Calculated properties

According to r²SCAN, Sc2IrNiPt2 (C2/m) has a volumetric mass density of 12.58 g/cm^3, an average nearest-neighbor distance ⟨d_NN⟩ of 2.625 Å, a unit cell dimension a of 8.471 Å, a b-axis length of 5.287 Å, a lattice parameter c of 5.033 Å and a ∠(a, c) of the conventional cell of 121.1 degrees.
At the r²SCAN level, Ti8FeCo3In4 (P1, No. 1) shows a volumetric mass density of 6.695 g/cm^3, an average nearest-neighbor distance ⟨d_NN⟩ of 2.445 Å, a unit cell dimension a of 6.178 Å, a b-axis length of 6.440 Å, a lattice parameter c of 7.601 Å and an average distance d_avg from Co to the 9 nearest atoms of 2.541 Å.
At the r²SCAN level, CdSnAsP (I2_12_12_1, No. 24) shows a volumetric mass density of 5.210 g/cm^3, an average nearest-neighbor distance ⟨d_NN⟩ of 2.572 Å, a unit cell dimension a of 5.930 Å, a b-axis length of 5.936 Å, a lattice parameter c of 12.21 Å and an average distance d_avg from As to the 4 nearest atoms of 2.639 Å.
At the r²SCAN level, TaV2N3 (R32) shows a volumetric mass density of 9.633 g/cm^3, an average nearest-neighbor distance ⟨d_NN⟩ of 2.100 Å, a unit cell dimension a of 4.873 Å, a lattice parameter c of 8.169 Å, an average distance d_avg from Ta to the 6 nearest atoms of 2.125 Å and an average distance d_avg from V to the 6 nearest atoms of 2.117 Å.